DFT results

rev-vdW-DF2 predicts that Nb2 S1 Se9 Sn3 in P3m1 ((0001) in-plane biaxial strain of +3%) has a near-Fermi-level density of states (DOS, window half-width ≈ 0.4 eV) of 0.364 states/eV per atom, a strain energy Es of 16.75 meV per atom and a mean in-plane stress σ∥ (positive = tensile) of 3.562 GPa. DFT (LDA) gives FeCo2Ni9 in P4/mmm a near-Fermi-level density of states (DOS, window half-width ≈ 0.4 eV) of 1.254 states/eV per atom, a DOS spin polarization near EF of -64.05 %, an isotropic shear modulus μ (Hill approximation) of 116.0 GPa, an isotropic Young's modulus in the Voigt–Reuss–Hill (VRH) scheme of 302.0 GPa, a single-crystal elastic constant C11 of 348.9 GPa and a single-crystal elastic constant C12 of 206.7 GPa. DFT-PBEsol predicts that As2 Fe3 O8 in P-1 has a near-Fermi-level density of states (DOS, window half-width ≈ 0.4 eV) of 0.522 states/eV per atom, a DOS spin polarization near EF of -98.13 % and a largest atomic spin magnetic moment of 3.429 μ_B. OFR2 gives WCoGe in Pnma a near-Fermi-level density of states (DOS, window half-width ≈ 0.4 eV) of 0.684 states/eV per atom. r²SCAN+rVV10 gives Co12 Nb1 Ta1 Ti2 in P4/mmm a near-Fermi-level density of states (DOS, window half-width ≈ 0.4 eV) of 1.006 states/eV per atom. DFT-PBEsol gives Ag3 Au8 in C2/m ((001) in-plane biaxial strain of +3%) (remark: doubtful: the k-mesh, or the interpolation on it, may be too coarse) a near-Fermi-level density of states (DOS, window half-width ≈ 0.4 eV) of 0.267 states/eV per atom. DFT-r2SCAN predicts that Hf6ZrTiN2 in I4/mmm has a near-Fermi-level density of states (DOS, window half-width ≈ 0.4 eV) of 0.854 states/eV per atom. DFT-r2SCAN gives Al9 Ni1 Ru2 Ta4 in P4mm a near-Fermi-level density of states (DOS, window half-width ≈ 0.4 eV) of 0.628 states/eV per atom, an isotropic shear modulus μ (Hill approximation) of 71.00 GPa, an isotropic Young's modulus in the Voigt–Reuss–Hill (VRH) scheme of 186.6 GPa, a single-crystal elastic constant C11 of 240.6 GPa, a single-crystal elastic constant C12 of 129.6 GPa and a single-crystal elastic constant C13 of 138.2 GPa. PBEsol+SOC gives orthorhombic MnCoSi in Pnma a near-Fermi-level density of states (DOS, window half-width ≈ 0.4 eV) of 0.623 states/eV per atom, a largest atomic spin magnetic moment of 2.963 μ_B and a maximum magnitude of the site-projected orbital moment of 0.030 μ_B. In the lab, it shows an ordered moment of 3 μB (TiNiSi type, for Mn, approximate). MVS predicts that Ni2AgPb in Fm-3m has a near-Fermi-level density of states (DOS, window half-width ≈ 0.4 eV) of 0.580 states/eV per atom. DFT-PBEsol gives Cr1 Cu1 O4 in Cmcm (uniaxial strain ε = +1.6% along [100]) (remark: doubtful: this method may have relaxed the cell to another structure than the given one) a near-Fermi-level density of states (DOS, window half-width ≈ 0.4 eV) of 0.428 states/eV per atom. DFT-HSE06 predicts that In4Ga2N3As3 in P3m1 (+1.5% biaxial strain in the (0001) plane) has a near-Fermi-level density of states (DOS, window half-width ≈ 0.4 eV) of 0.082 states/eV per atom. WC predicts that C3 Mo1 Ta1 Ti1 in C2/c has a near-Fermi-level density of states (DOS, window half-width ≈ 0.4 eV) of 0.398 states/eV per atom. DFT-PBEsol predicts that Sn5Ge10Pb in P3m1 (-1% biaxial strain in the (0001) plane) has a near-Fermi-level density of states (DOS, window half-width ≈ 0.4 eV) of 0.147 states/eV per atom and a mean in-plane stress σ∥ (positive = tensile) of -1.226 GPa. OFR2 gives NbMoRu2Co2 in Cm a near-Fermi-level density of states (DOS, window half-width ≈ 0.4 eV) of 1.075 states/eV per atom. HSE12s predicts that Ag1 Fe3 Ti8 in P4/mmm has a near-Fermi-level density of states (DOS, window half-width ≈ 0.4 eV) of 0.610 states/eV per atom.